First-principles data

Q: What does optB88-vdW//rev-vdW-DF2 give for the reaction Ti(N(CH3)2)2(HCl)N* → Ti(N(CH3)2)2N* + HCl* on N/Ti-terminated TiN(100) (remark: the same calculation in rev-vdW-DF2 missed its lab check; only an estimate, as no saddle converged; a reactant or product has no intact minimum)?
A: The forward activation barrier from the adsorbed reactant is 0.53 eV.

Task: estimate the optB88-vdW//rev-vdW-DF2 result for the dissociation of adsorbed SiCl4 into adsorbed SiCl3 and adsorbed Cl on the Si-terminated (011) surface of IrSi (b < a < c setting) precovered with 7.6 Si per nm² (1.57 nm² cell) (remark: the same calculation in rev-vdW-DF2 missed its lab check on clean surfaces' barriers; the saddle is mainly another motion than the bond's breaking).
Answer: forward activation barrier from the adsorbed reactant 0.45 eV and apparent activation barrier, referenced to the gas-phase reactant -0.08 eV

Q: What does r2SCAN+rVV10//rev-vdW-DF2 give for the Al(CH3)2BrCl* → Al(CH3)BrCl* + CH3* step on Al-terminated D0₂₃ ZrAl3(110) (remark: the same calculation in rev-vdW-DF2 missed its lab check)?
A: The forward activation barrier from the adsorbed reactant is 1.17 eV.

Task: estimate the optB88-vdW//rev-vdW-DF2 result for the reaction N2H4* → NH2NH* + H* on Ir(111) precovered with 1.9 hfac per nm² (1.61 nm² cell, hfac: hexafluoroacetylacetonate) (remark: the same calculation in rev-vdW-DF2 missed its lab check on clean surfaces' barriers; the barrier may be too high, as the path starts above the reactants' lowest state).
Answer: forward activation barrier from the adsorbed reactant 1.19 eV and reverse activation barrier from the separately adsorbed products 1.06 eV

Q: What does optB88-vdW//rev-vdW-DF2 give for the reaction CH3NH2* → CH3* + NH2* on Si-terminated Mo5Si3(110) (remark: the same calculation in rev-vdW-DF2 missed its lab check; only an estimate, as no saddle converged)?
A: The forward activation barrier from the adsorbed reactant is 1.43 eV and the apparent activation barrier, referenced to the gas-phase reactant is 0.32 eV.

Q: What does rev-vdW-DF2 give for the reaction Ni(CH2CHCH2)(Cp)* → Ni(CH2CHCH)(Cp)* + H* on Al-terminated Ni2Al3(10-11) (remark: this method missed its lab check; the barrier may be too low, as DFT didn't follow the whole path)?
A: The forward activation barrier from the adsorbed reactant is 0.53 eV and the apparent activation barrier, referenced to the gas-phase reactant is -0.62 eV.

Task: estimate the optB88-vdW//rev-vdW-DF2 result for the reaction H2* → 2 H* on Al/Rh-terminated RhAl(110) precovered with 6.9 Cl per nm² (1.01 nm² cell) (remark: the same calculation in rev-vdW-DF2 missed its lab check on clean surfaces' barriers).
Answer: forward activation barrier from the adsorbed reactant 0.10 eV, reverse activation barrier from the separately adsorbed products 0.33 eV and transition-state energy relative to that on the clean surface, both referenced to the gas phase 0.21 eV

Task: estimate the rev-vdW-DF2 result for the reaction SiHCl3* → SiCl3* + H* on Si-terminated tetragonal MoSi2(112) precovered with 4.0 N(CH3)2 per nm² (1.24 nm² cell) (remark: this method missed its lab check on clean surfaces' barriers; the barrier may be too low, as DFT didn't follow the whole path).
Answer: forward activation barrier from the adsorbed reactant 0.99 eV and apparent activation barrier, referenced to the gas-phase reactant 0.67 eV

Q: What does rev-vdW-DF2 give for CF3C(O)CC(CF3)O* → CF2C(O)CC(CF3)O* + F* on Al/Cu-terminated θ-CuAl2(101) (remark: this method missed its lab check)?
A: The forward activation barrier from the adsorbed reactant is 0.22 eV.

Task: estimate the rev-vdW-DF2 result for the reaction TiCpCl3* → TiCpCl2* + Cl* on Al-terminated γ-TiAl(110) precovered with 3.7 CH3CH(CH2)CH3 per nm² (1.37 nm² cell) (remark: this method missed its lab check on clean surfaces' barriers; the surface itself rearranges; the barrier may be too high, as the path starts above the reactants' lowest state; the layer rearranges into a higher form than its reference, and a lower one may exist; may include a further rebuilding of the surface).
Answer: forward activation barrier from the adsorbed reactant 0.77 eV

Task: estimate the RPBE//rev-vdW-DF2 result for the elementary step 1,3-cyclohexadiene* → cyclo[CH2CHCHCHCHCH]* + H* over Cu(111) (chd: 1,3-cyclohexadiene) (remark: the reactant is unbound in this method, so this means little).
Answer: forward activation barrier from the adsorbed reactant 1.06 eV

Q: What does rev-vdW-DF2 give for the reaction AlH3(N(CH3)3)* → AlH2(N(CH3)3)* + H* on a rhodium (111) surface precovered with 6.0 Cl nm⁻² (1.01 nm² cell) (remark: this method missed its lab check on clean surfaces' barriers; an adsorbed state may be short-lived; it may split as it lands; the saddle has no imaginary mode on a rigid slab; the saddle is mainly another motion than the bond's breaking)?
A: The forward activation barrier from the adsorbed reactant is 0.04 eV.

Q: What does rev-vdW-DF2 give for the reaction BH2N(C(CH3)(NCH3))(CH3)* → BHN(C(CH3)(NCH3))(CH3)* + H* on Ru(10-15) (remark: this method missed its lab check; a lower, chelated state may have been missed)?
A: The forward activation barrier from the adsorbed reactant is 0.13 eV.

Task: estimate the optB88-vdW//rev-vdW-DF2 result for H loss from adsorbed CHCCHCC to give CCCHCC* and H* on the Al/Co termination of CoAl(110) after preadsorption of 3.3 I atoms nm⁻² (0.91 nm² cell) (remark: the same calculation in rev-vdW-DF2 missed its lab check on clean surfaces' barriers; the barrier may be too high, as the path starts above the reactants' lowest state).
Answer: forward activation barrier from the adsorbed reactant 1.23 eV, reverse activation barrier from the separately adsorbed products 1.05 eV and transition-state energy relative to that on the clean surface, both referenced to the gas phase 0.96 eV

Q: What does RPBE//rev-vdW-DF2 give for the reaction Ta(CH3OH)(CH3O)(NH2)* → Ta(CH3O)(NH2)* + CH3OH* on N-terminated ε-TaN(10-11)?
A: The forward activation barrier from the adsorbed reactant is 0.27 eV.

Task: estimate the optB88-vdW//rev-vdW-DF2 result for the reaction Al(dmap)* → Al* + dmap* on Al-terminated NiAl(100) (dmap: 1-dimethylamino-2-propoxide) (remark: the same calculation in rev-vdW-DF2 missed its lab check; DFT didn't follow the whole path).
Answer: forward activation barrier from the adsorbed reactant 0.93 eV

Task: estimate the r2SCAN+rVV10//rev-vdW-DF2 result for the elementary step HCN* → CH* + N* on the Al/Cu-terminated η2-CuAl(001) surface, with cell axes ordered b < c < a (remark: the same calculation in rev-vdW-DF2 missed its lab check; the barrier may be too low, as DFT didn't follow the whole path).
Answer: forward activation barrier from the adsorbed reactant 1.67 eV and apparent activation barrier, referenced to the gas-phase reactant 0.32 eV

Task: estimate the optB88-vdW//rev-vdW-DF2 result for the reaction Al(N(CH3)2)3* → Al(N(CH3)2)2* + N(CH3)2* on Al/Sc-terminated Al3Sc(111) precovered with 7.9 Br per nm² (2.03 nm² cell) (remark: the same calculation in rev-vdW-DF2 missed its lab check on clean surfaces' barriers; the surface itself rearranges; the layer rearranges into a higher form than its reference, and a lower one may exist; only an estimate, as no saddle converged).
Answer: forward activation barrier from the adsorbed reactant 2.07 eV and apparent activation barrier, referenced to the gas-phase reactant 1.09 eV

Task: estimate the r2SCAN+rVV10//rev-vdW-DF2 result for Si2Cl6* → SiCl2SiCl3* + Cl* on Ni/Si-terminated NiSi(111) with 5.2 Cl/nm² preadsorbed (1.16 nm² cell) (remark: the same calculation in rev-vdW-DF2 missed its lab check on clean surfaces' barriers; the barrier may be too high, as the path starts above the reactants' lowest state; the layer rearranges into a higher form than its reference, and a lower one may exist; the search may have missed a lower arrangement of the layer).
Answer: forward activation barrier from the adsorbed reactant 1.64 eV, apparent activation barrier, referenced to the gas-phase reactant 1.13 eV and transition-state energy relative to that on the clean surface, both referenced to the gas phase 1.18 eV

Task: estimate the r2SCAN+rVV10//rev-vdW-DF2 result for the decomposition of adsorbed cyclo[CCHCHCHCH] into the adsorbates cyclo[CCCHCHCH] and H on ScSi(010) terminated by Sc and Si (unit cell with c < a < b) (remark: the same calculation in rev-vdW-DF2 missed its lab check).
Answer: forward activation barrier from the adsorbed reactant 1.25 eV

Task: estimate the r2SCAN+rVV10//rev-vdW-DF2 result for the reaction Ru(C6H6)* → Ru(cyclo[CCHCHCHCHCH])* + H* on Ru/Si-terminated CsCl-type RuSi(110) precovered with 14.4 Si per nm² (0.97 nm² cell) (remark: the same calculation in rev-vdW-DF2 missed its lab check on clean surfaces' barriers; the surface itself rearranges; the barrier may be too low, as DFT didn't follow the whole path).
Answer: forward activation barrier from the adsorbed reactant 1.77 eV and reverse activation barrier from the separately adsorbed products 1.46 eV

Task: estimate the r2SCAN+rVV10//rev-vdW-DF2 result for the reaction MoO2(acac)2* → MoO2(acac)* + acac* on Mo(321) precovered with 7.8 O per nm² (1.67 nm² cell, acac: acetylacetonate) (remark: the same calculation in rev-vdW-DF2 missed its lab check on clean surfaces' barriers; DFT didn't follow the whole path).
Answer: forward activation barrier from the adsorbed reactant 1.15 eV and apparent activation barrier, referenced to the gas-phase reactant -3.19 eV

Task: estimate the r2SCAN+rVV10//rev-vdW-DF2 result for SiH3N(CH3)2* dissociation to SiH2N(CH3)2* and H* on CH3-precovered (8.8 nm⁻²), Si-terminated C54-TiSi2(111) (1.36 nm² cell) (remark: the same calculation in rev-vdW-DF2 missed its lab check on clean surfaces' barriers; the surface itself rearranges; an adsorbed state may be short-lived; it may split as it lands; the barrier may be far too high, as the path may not begin at the reactant's lowest pose; the layer rearranges into a higher form than its reference, and a lower one may exist; may include a further rebuilding of the surface).
Answer: forward activation barrier from the adsorbed reactant 0.99 eV

Q: What does rev-vdW-DF2 give for H2* → 2 H* on the (100) facet of RuAl, Al-terminated and precovered with 5.6 Cl per nm² (1.07 nm² cell) (remark: this method missed its lab check on clean surfaces' barriers; the search may have missed a lower arrangement of the layer)?
A: The forward activation barrier from the adsorbed reactant is 1.02 eV, the reverse activation barrier from the separately adsorbed products is 1.51 eV, the apparent activation barrier, referenced to the gas-phase reactant is 0.83 eV and the transition-state energy relative to that on the clean surface, both referenced to the gas phase is 0.02 eV.

Q: What does rev-vdW-DF2 give for the reaction PtCl2(CO)2* → PtCl2(CO)* + CO* on Si-terminated PtSi(011) (axes b < a < c) precovered with 15.8 Si per nm² (1.58 nm² cell) (remark: this method missed its lab check on clean surfaces' barriers; the surface itself rearranges; an adsorbed state may be short-lived; the search may have missed a lower arrangement of the layer; only an estimate, as no saddle converged)?
A: The forward activation barrier from the adsorbed reactant is 0.47 eV.

Q: What does optB88-vdW//rev-vdW-DF2 give for the reaction iPr-amd* → CH3CH(CH3)NCCH3* + CH3CH(CH3)N* on Co/Si-terminated CoSi2(110) (iPr-amd: N,N'-diisopropylacetamidinate) (remark: the same calculation in rev-vdW-DF2 missed its lab check)?
A: The forward activation barrier from the adsorbed reactant is 0.71 eV.

Task: estimate the RPBE//rev-vdW-DF2 result for scission of surface-bound Hf(CH3O)(CH3) into surface-bound Hf(CH3O) and CH3 on the Hf/N termination of HfN(100).
Answer: forward activation barrier from the adsorbed reactant 1.50 eV

Q: What does r2SCAN+rVV10//rev-vdW-DF2 give for the elementary step SiF3* → SiF2* + F* at the Si/Ti-terminated (0001) surface of Ti5Si3 (remark: the same calculation in rev-vdW-DF2 missed its lab check; run without spin, with rev-vdW-DF2's change with spin added; the program warned about an electronic state)?
A: The forward activation barrier from the adsorbed reactant is 1.27 eV.

Task: estimate the r2SCAN+rVV10//rev-vdW-DF2 result for MoF5* → MoF4* + F* on Si-terminated Mo3Si(110) with 17.7 Si/nm² preadsorbed (1.35 nm² cell) (remark: the same calculation in rev-vdW-DF2 missed its lab check on clean surfaces' barriers; the surface itself rearranges; the barrier may be too high, as the path starts above the reactants' lowest state; the search may have missed a lower arrangement of the layer; the barrier may be too low, as DFT didn't follow the whole path).
Answer: forward activation barrier from the adsorbed reactant 0.48 eV and reverse activation barrier from the separately adsorbed products 0.87 eV

Task: estimate the RPBE//rev-vdW-DF2 result for the Zr(CH3O)(CH3)* → Zr(CH3O)* + CH3* step on the Si-terminated ZrSi2(021) slab (bulk axes ordered c < a < b).
Answer: forward activation barrier from the adsorbed reactant 0.16 eV

Q: What does r2SCAN+rVV10//rev-vdW-DF2 give for the reaction Hf(CH3O)(MeCp)2(CH3)* → Hf(cyclo[C(CH2)CHCHCHCH])(CH3O)(MeCp)(CH3)* + H* on Si-terminated HfSi(210) (axes b < c < a) (remark: the same calculation in rev-vdW-DF2 missed its lab check)?
A: The forward activation barrier from the adsorbed reactant is 1.04 eV and the apparent activation barrier, referenced to the gas-phase reactant is -1.04 eV.